DFT results

CrMnRu4Ga2 (P4/mmm) by r²SCAN -> volume 13.3 Å³ per atom
monoclinic Sr<sub>3</sub>Hf<sub>2</sub>VO<sub>9</sub> (C2/m) by r2SCAN+U -> energy above hull 34 meV/atom, density 6.90 g/cm³, formation energy with spin-orbit coupling -3.442 eV/atom
CaY2Si2S8 (Cc) by r²SCAN -> electron effective mass 4.70 electron masses
Ba2Pd6AlP (R-3m) by r²SCAN -> states at the Fermi level 0.10 per eV per atom